Calculated properties

compound; system; method; remark; result
OH-terminated amorphous HfO2 (6.7 nm⁻² initially) after OH-to-Br exchange of 3.3 nm⁻²; 1.20 nm² cell; r²SCAN+rVV10; "a rebuilt layer, which a real surface needn't reach; one patch of a glass that a learned potential made"; "mean Bader charge of added Br bonded to 1 Hf -0.69 e; d_Br-Hf (avg.), added Br bound to 1 Hf 2.712 Å"
Mo(110) surface carrying 1.2 adsorbed fluorine atoms per nm², with no termination before adsorption; 0.84 nm² cell; r²SCAN+rVV10; -; "mean Bader charge of added F bonded to 3 Mo -0.75 e; d_F-Mo (avg.), added F bound to 3 Mo 2.239 Å"
Si3N4(10-10) (β phase, clean surface + 6.8 adsorbed HF per nm²); 1.32 nm² cell; r²SCAN+rVV10; a rebuilt layer, which a real surface needn't reach; "mean Bader charge of added H bonded to 1 N 0.41 e; d_H-N (avg.), added H bound to 1 N 1.014 Å"
SiO2(0001) (α-quartz, initially bare, Si-O-Si terminated) after O → 2 F substitution at 0.7 sites/nm²; 1.44 nm² cell; r²SCAN+rVV10; -; "mean Bader charge of added F bonded to 1 Si -0.87 e; d_F-Si (avg.), added F bound to 1 Si 1.569 Å"
Si(111) with one H on every top Si atom after H→Cl exchange of 5.2 per nm²; 1.15 nm² cell; r²SCAN+rVV10; -; "mean Bader charge of added Cl bonded to 1 Si -0.76 e; d_Cl-Si (avg.), added Cl bound to 1 Si 2.071 Å"
Ru(0001) surface carrying 1.3 adsorbed fluorine atoms per nm², with no termination before adsorption; 0.76 nm² cell; r²SCAN+rVV10; -; "Bader charge averaged over added fluorine atoms that occupy fcc hollow sites and bind 3 Ru each -0.67 e; mean bond length d_F–Ru of an fcc-site F adatom bonded to 3 Ru 2.248 Å"
AlN(10-10), with one OH on each top Al and one H on each top N, after replacing 1.1 OH per nm² by Cl; 0.93 nm² cell; r²SCAN+rVV10; the starting surface has a lower form; "mean Bader charge of added Cl bonded to 1 Al -0.83 e; d_Cl-Al (avg.), added Cl bound to 1 Al 2.157 Å"
F-bearing a-Al2O3 + 5.4 HF(ads)/nm² in a rearranged geometry; 1.11 nm² cell; r²SCAN+rVV10; "a rebuilt layer, which a real surface needn't reach; one patch of a glass that a learned potential made"; "mean Bader charge of added H bonded to 1 O 0.64 e; d_H-O (avg.), added H bound to 1 O 0.993 Å"
SnO2(110) (rutile, initially clean) + 2.3 HCl(ads) per nm²; 1.29 nm² cell; r²SCAN+rVV10; sensitive to the slab's thickness; "mean Bader charge of added Cl bonded to 1 Sn -0.61 e; d_Cl-Sn (avg.), added Cl bound to 1 Sn 2.398 Å"
wurtzite-phase ZnO(0001), hydroxylated at 5.6 bridging OH per nm², with a subsequently adsorbed load of 1.8 HCl per nm²; 1.08 nm² cell; r²SCAN+rVV10; "a rebuilt layer, which a real surface needn't reach; the polar slab has an unscreened field"; "mean Bader charge of added H bonded to 1 O 0.63 e; d_H-O (avg.), added H bound to 1 O 0.993 Å"
HF/m-ZrO2(-111) at a coverage of 3.0 HF per nm², starting from the clean surface; 1.33 nm² cell; r²SCAN+rVV10; a rebuilt layer, which a real surface needn't reach; "mean Bader charge of added H bonded to 1 O 0.62 e; d_H-O (avg.), added H bound to 1 O 0.971 Å"
hydroxylated anatase TiO2(001), with 4.7 terminal OH per nm², after replacing 1.6 OH per nm² by Cl; 1.28 nm² cell; r²SCAN+rVV10; -; "mean Bader charge of added Cl bonded to 1 Ti -0.60 e; d_Cl-Ti (avg.), added Cl bound to 1 Ti 2.290 Å"
H-adsorbed Ge(100) (θ = 9.4 H/nm², clean starting surface: p(2×2), buckled dimers); 1.28 nm² cell; r²SCAN+rVV10; a rebuilt layer, which a real surface needn't reach; "mean Bader charge of added H bonded to 1 Ge -0.31 e; d_H-Ge (avg.), added H bound to 1 Ge 1.536 Å"
Al(111) surface carrying 21.8 adsorbed oxygen atoms per nm², with no termination before adsorption; 0.83 nm² cell; r²SCAN+rVV10; a rebuilt layer, which a real surface needn't reach; "mean Bader charge of added O bonded to 3 Al -1.73 e; d_O-Al (avg.), added O bound to 3 Al 1.794 Å"
Cu(110) surface carrying 16.7 adsorbed chlorine atoms per nm², with no termination before adsorption; 0.72 nm² cell; r²SCAN+rVV10; a rebuilt layer, which a real surface needn't reach; "mean Bader charge of added Cl bonded to 4 Cu -0.53 e; d_Cl-Cu (avg.), added Cl bound to 4 Cu 2.415 Å"
initially unpassivated, dimerized diamond (100) in the symmetric (2×1) structure, after adsorbing 2.0 fluorine atoms per nm²; 1.01 nm² cell; r²SCAN+rVV10; r2SCAN+rVV10's magnetism here may be an artefact; "mean Bader charge of added F bonded to 1 C -0.67 e; d_F-C (avg.), added F bound to 1 C 1.364 Å"
(111)-oriented bixbyite-phase In2O3 with HBr adsorbed on its previously bare surface at an areal density of 0.6 nm⁻²; 1.78 nm² cell; r²SCAN+rVV10; -; "mean Bader charge of added H bonded to 1 O 0.59 e; d_H-O (avg.), added H bound to 1 O 0.964 Å"
4H-SiC(0001), with one H on each top Si atom, after replacing 9.2 H per nm² by F; 0.98 nm² cell; r²SCAN+rVV10; "a rebuilt layer, which a real surface needn't reach; on the hexagonally stacked one of this polytype's two terraces"; "mean Bader charge of added F bonded to 1 Si -0.86 e; d_F-Si (avg.), added F bound to 1 Si 1.587 Å"
MgO(111) pre-hydroxylated to 13.1 bridging OH per nm², with 4.4 HF per nm² subsequently adsorbed; 0.92 nm² cell; r²SCAN+rVV10; a rebuilt layer, which a real surface needn't reach; "mean Bader charge of added H bonded to 1 O 0.63 e; d_H-O (avg.), added H bound to 1 O 0.975 Å"
Cl/InP(110) with 10.9 Cl atoms nm⁻² adsorbed on the originally clean surface; 1.47 nm² cell; r²SCAN+rVV10; a rebuilt layer, which a real surface needn't reach; "mean Bader charge of added Cl bonded to 2 In -0.64 e; d_Cl-In (avg.), added Cl bound to 2 In 2.607 Å"
Pt(111) surface carrying 1.2 adsorbed chlorine atoms per nm², with no termination before adsorption; 0.80 nm² cell; r²SCAN+rVV10; r2SCAN+rVV10's magnetism here may be an artefact; "Bader charge averaged over added chlorine atoms that occupy fcc hollow sites and bind 3 Pt each -0.31 e; mean bond length d_Cl–Pt of an fcc-site Cl adatom bonded to 3 Pt 2.465 Å"